## tetragonal Al4NP2As (P-4m2)
GFN1-xTB (tight binding) results
remark: without LO-TO splitting
highest optical phonon frequency at Γ: 430 cm⁻¹

## triclinic PtSe6Br2 (P-1)
rVV10 results
remark: without LO-TO splitting
highest optical phonon frequency at Γ: 248 cm⁻¹